First-principles data

Sr2Ag17 (R-3m) by r2SCAN => volume 20.0 Å³/atom
ScAu$_2$Ga (Fm-3m) by r2SCAN => magnetic moment per atom 0.00 μB per atom
MgSiF$_6$ (Fm-3m) by HSE06 => calculated smallest direct band-gap energy E$_g$,dir 9.97 eV, crystallographic density D$_x$ 2.80 g/cm³
Li$_5$ON (R-3m), ion: Li, by: vacancy, directions: 1 by a learned potential (on structures that it relaxed and DFT didn't) => Li vacancy migration barrier along the lowest-energy path (machine-learning potential) 0.06 eV